Computed values

Calculations on Ta₂BaSe₂S₂ (Pmm2, #25) with HSE06 with spin-orbit coupling yield a difference between the direct and fundamental band gaps (HSE06+SOC) of 0.20 eV and a HSE06 energy gap without minus with spin-orbit interaction of 0.08 eV.

With r2SCAN+U+rVV10, we obtain for NbSnAlO₆ (P2, #3) (no spin) a theoretical density of 5.83 g/cc.

With r2SCAN+U, we obtain for Ta₁₀NiCu₈F₆₀ (I4/m, #87) a calculated smallest direct gap of 2.58 eV.

With r2SCAN+U, we obtain for Ni₂Mg₅NaO₈ (R-3m, #166) a bulk modulus of 157 GPa.

Calculations on MoSnN (P4/nmm, #129) with r2SCAN+rVV10 yield a V/N of 15.5 Å³/atom.

Calculations on BeZnMgO₃ (Pbca, #61) with DFT-r2SCAN yield a theoretical density of 4.12 g/cc, a decomposition energy (negative if stable) of 73 meV atom⁻¹ and a cohesive energy Ec of 5.04 eV/atom.

Calculations on NbAsO₃ (P2₁, #4) with r2SCAN+rVV10 yield a theoretical density of 4.98 g/cc, a decomposition energy (negative if stable) of 39 meV atom⁻¹, a cohesive energy Ec of 5.91 eV/atom and a DOS at EF of 0.01 per eV per atom.

Calculations on V₄MnO₅ (P6₃/mmc, #194) with r2SCAN+U yield a G-modulus of 91 GPa and a modulus of elasticity of 234 GPa.

With DFT-r2SCAN, we obtain for the (20-25) surface of LiGe (R-3m) a work function Φ of 3.34 eV.

With DFT-r2SCAN, we obtain for RaMn2N2 (Pnma) a theoretical density of 7.77 g/cc, a decomposition energy (negative if stable) of 18 meV atom⁻¹ and a cohesive energy Ec of 4.09 eV/atom.

With DFT-r2SCAN, we obtain for Be₂Cu₂GeO₅ (Cc, #9) a formation energy of -1.82 eV/atom.

With r2SCAN+rVV10, we obtain for GeTaWS₇ (P2/m, #10) a formation energy of -0.71 eV/atom.

Calculations on Al₂Mn (C2/c, #15) (double counting: fixed, bands: r2scan, kelvin: 600) with r2SCAN+DMFT at 600 K with a fixed double counting yield a magnetic-ion character at the poorer band edge in DMFT, set to 0 if gapless or if a wide band determines the gap of 0.00 %.

Calculations on WMnZn₂S₆ (P1, #1) with r2SCAN+rVV10 yield a maximum on-site magnetic moment of 2.87 μ_B, a magnetisation μ0M of 0.00 T, a magnitude of the spin polarization at the Fermi level of 0.00 % and an energy advantage of parallel spin alignment over the best alternative arrangement of -21 meV per magnetic atom.

Calculations on Co₂O₅As (C2/c, #15) with r2SCAN+U yield a formation energy of -1.33 eV/atom.

With r2SCAN+DMFT at 600 K with a fixed double counting, we obtain for CoMn₄SiB₂ (I4/mcm, #140) (double counting: fixed, kelvin: 600) a magnetic-ion character at the poorer band edge in DMFT, set to 0 if gapless or if a wide band determines the gap of 0.00 %.